{"formula": "[Fe(CN)2(H2O)4]⁺ dissolved in water", "case": "octahedral, doublet, ligand bound by 2 C; ligand, in any protonation state: cyanide", "xc": "B3LYP-D4/C-PCM with 12 explicit outer waters", "average Fe–C bond distance to the ligand [Å]": 1.928, "mean Fe–O(aqua) distance [Å]": 1.954, "number of hydrogen bonds accepted from the solute by outer-shell water molecules": 8, "number of H-bonds accepted from outer-shell waters": 2}